First-principles data

Task: estimate the LAK on r²SCAN geometries result for an O atom (bonded to 1 Ga and 2 Zn; 3.81 Å from the defect) at interstitial H (charge +1; as a hydroxyl; nearest metals Zn at 2.4 Å, Zn at 2.4 Å, Zn at 2.6 Å, Zn at 2.8 Å and Zn at 2.8 Å) in a-Ga-Zn-O (cation ratio Ga:Zn = 1:5) (remark: such values missed their lab check; a learned potential made the glass; includes a lasting rearrangement of the glass).
Answer: oxygen-17 quadrupolar coupling C_Q 4.10 MHz